First-principles data

Calculations on a Ga atom (bonded to 5 O; 3.60 Å from the defect) at an O vacancy (charge 0; the missing O was bonded to 1 In, 1 Ga and 2 Zn; nearest metals Ga at 1.5 Å, Zn at 1.7 Å, In at 2.3 Å, Zn at 2.6 Å and Zn at 3.3 Å) in amorphous InGaZnO4 with r2SCAN (remark: such values missed their lab check; a learned potential made the glass) yield a ⁷¹Ga quadrupole coupling C_Q (eQV_zz/h) of 15.4 MHz and a η (EFG) of 0.55.